Computed values

[HSE06 on r2SCAN geometries] a-InGaZnO4, In atom (bonded to 5 O; 3.77 Å from the defect) at an O vacancy (charge 0; the missing O was bonded to 1 In, 1 Ga and 1 Zn; nearest metals Ga at 1.8 Å, In at 2.1 Å, Zn at 2.4 Å, Ga at 2.8 Å and Ga at 3.2 Å) (remark: such values missed their lab check, which had only other elements; a learned potential made the glass; it may ionize in a larger cell): ¹¹⁵In C_Q = 121 MHz
[HSE06 on r2SCAN geometries] amorphous In-Ga-Zn-O (In:Ga:Zn = 10:1:1), In atom (bonded to 6 O; 2.56 Å from the defect) at interstitial H (charge -1; as a hydroxyl; nearest metals In at 2.6 Å, Zn at 2.6 Å, In at 2.7 Å, In at 2.8 Å and Zn at 2.9 Å) (remark: such values missed their lab check, which had only other elements; a learned potential made the glass; it may ionize in a larger cell; metals trap two of the electrons, and in HSE06 such forms are almost never as stable as charge +1): ¹¹⁵In C_Q = 147 MHz
[LAK on r2SCAN geometries] amorphous In-Ga-Zn-O (In:Ga:Zn = 3:1:1), In atom (bonded to 6 O; 3.71 Å from the defect) at an O vacancy (charge 0; the missing O was bonded to 2 In, 1 Ga and 1 Zn; nearest metals In at 1.4 Å, Ga at 1.7 Å, Zn at 2.5 Å, In at 2.5 Å and In at 3.7 Å) (remark: such values missed their lab check, which had only other elements; a learned potential made the glass): ¹¹⁵In C_Q = -209 MHz
[r2SCAN] amorphous In-Ga-Zn-O (In:Ga:Zn = 2:1:1), In atom (bonded to 5 O; to 6 O without the defect; 2.20 Å from the defect) at an O vacancy (charge 0; the missing O was bonded to 2 In and 2 Zn; nearest metals Zn at 1.6 Å, In at 1.9 Å, In at 2.2 Å, Zn at 2.4 Å and In at 3.5 Å) (remark: such values missed their lab check, which had only other elements; a learned potential made the glass): ¹¹⁵In C_Q = -126 MHz, electric field gradient asymmetry parameter = 0.55
[HSE06 on r2SCAN geometries] non-crystalline In-Ga oxide of metal composition In:Ga = 2:1, In atom (bonded to 5 O at 2.04 to 2.22 Å), quenched sample no. 1, free of defects (remark: such values missed their lab check, which had only other elements; a learned potential made the glass): ¹¹⁵In C_Q = 123 MHz
[LAK on r2SCAN geometries] a-In2O3, In atom (with a share of the trapped electrons; neighbours O at 2.09, 2.16, 2.24 and 2.26 Å; nearest metal In at 3.11 Å; 2.04 Å from the defect) at an O vacancy (charge 0; the missing O was bonded to 3 In; nearest metals In at 1.7 Å, In at 2.0 Å, In at 2.6 Å, In at 3.8 Å and In at 3.8 Å) (remark: such values missed their lab check, which had only other elements; a learned potential made the glass; it may ionize in a larger cell): ¹¹⁵In C_Q = -156 MHz, electric field gradient asymmetry parameter = 0.09
[r2SCAN] amorphous In-Ga-Zn-O (In:Ga:Zn = 1:2:1), In atom (bonded to 6 O; 3.45 Å from the defect) at interstitial H (charge -1; as H on metal; nearest metals Ga at 1.6 Å, Zn at 2.1 Å, Ga at 2.7 Å, Ga at 3.1 Å and Ga at 3.2 Å) (remark: such values missed their lab check, which had only other elements; a learned potential made the glass; usually not the lowest form at this charge; includes a lasting rearrangement of the glass): ¹¹⁵In C_Q = 246 MHz, electric field gradient asymmetry parameter = 0.44